Calculated properties

[MACE-MPA-0 (machine-learned potential)] GeSiO4 (P21), (001) surface, 21.1 Å film: E_surf = 1.39 J/m²
[rigid-ion Morse (force field)] orthorhombic ordered Sn0.5Si0.5O2 (Cmmm, no. 65), (010) surface plane, 15.9 Å film: E_surf = 1.97 J/m²
[PBEsol] BaClBr (P4/nmm), (100) surface, 7.4 Å film (remark: doubtful: it includes the strain energy of another functional's geometry): E_surf = 0.31 J/m²
[PET-MAD-S 1.6 (machine-learned potential)] HgSnNP (P3m1), (11-20) surface, 7.9 Å film: E_surf = 0.50 J/m²
[PBEsol] rhombohedral Ba2PCl (R-3m, no. 166), (11-20) surface plane, 4.6 Å film: E_surf = 0.51 J/m²
[optB86b-vdW] Ge2STe (Cm), (010) surface, 11.9 Å film (remark: doubtful: it includes the strain energy of another functional's geometry): E_surf = 0.40 J/m²
[PET-OMAD-S (machine-learned potential)] Y2CH2 (P-3m1), (11-20) surface, 7.3 Å film: E_surf = 1.57 J/m²
[PBE] orthorhombic cobalt nickel silicide (CoNiSi2) (Pmc21, no. 26), (010) surface plane, 11.5 Å film (remark: doubtful: it includes the strain energy of another functional's geometry): E_surf = 2.96 J/m²